DFT results

| Formula | Symmetry | Case | Method | Remark | Surface energy σ [J/m2] |
|---|---|---|---|---|---|
| Bi12SnO20 | I23 | (111) surface | r2SCAN meta-GGA | - | 0.6 |
| wolframite-type GaTaO4 | - | (011) surface plane | r2SCAN meta-GGA | - | 1.2 |
| spinel CdAl2O4 | Fd-3m | (311) surface | r2SCAN meta-GGA | - | 1.4 |
| ordered CuBTe1.5S0.5 | C2, #5 | (110) surface plane | r2SCAN meta-GGA | - | 0.4 |
| Ba3LaH8 | Pm-3m, #221 | (111) surface plane | r2SCAN meta-GGA | - | 0.4 |
| Cs3Co2F9 | C2/c, #15 | (11-1) surface plane | r2SCAN meta-GGA | - | 0.1 |
| RuPS | P2_13, #198 | (100) surface plane | r2SCAN+rVV10 | - | 0.9 |
| Magnéli phase V5O9 | - | (10-2) surface plane | r2SCAN+rVV10 | - | 1.2 |
| ZnBeSi2N4 | Pc | (230) surface | r2SCAN meta-GGA | may be polar | 2.5 |
| ScFe3B2 | P6/mmm, #191 | (10-11) surface plane | r2SCAN meta-GGA | - | 2.5 |
| CsCu2P | I41/amd | (101) surface | r2SCAN+rVV10 | may be polar | 0.5 |
| Ti2NbSi | P4_2/n, #86 | (101) surface plane | r2SCAN meta-GGA | - | 2.3 |
| Cu3Ni4ZrO12 | Im-3 | (310) surface | r2SCAN meta-GGA | - | 1.6 |
| Sc2Ti2O7 | Fd-3m | (331) surface | r2SCAN meta-GGA | - | 1.0 |
| DyThNi4 | Pmmm, #47 | (102) surface plane | r2SCAN meta-GGA | - | 1.3 |
| SrPd2Bi2 | P21/m | (010) surface | r2SCAN meta-GGA | perhaps lowered by a distortion | 0.6 |
| Co4GaGe3 | R3, #146 | (11-20) surface plane | r2SCAN meta-GGA | - | 1.4 |
| Hg3BeTe4 | P-43m, #215 | (310) surface plane | r2SCAN+rVV10 | perhaps lowered by a distortion | 0.3 |
| MnSnF4 | Cmc2_1, #36 | (021) surface plane | r2SCAN+U | may be polar | 0.5 |
| KLi2(OH)3 | P2_1/m, #11 | (10-1) surface plane | r2SCAN+rVV10 | - | 0.4 |
| ordered Hf0.875Zr0.125O2 | P-1, #2 | (11-3) surface plane | r2SCAN meta-GGA | - | 1.2 |
| NaSCN | Pnma, #62 | (011) surface plane | r2SCAN+rVV10 | - | 0.2 |
| LiSrSb | Pnma | (102) surface | r2SCAN meta-GGA | perhaps lowered by a distortion | 0.7 |
| La3CoCu | P-1, #2 | (010) surface plane, spin polarisation off | r2SCAN meta-GGA | - | 0.8 |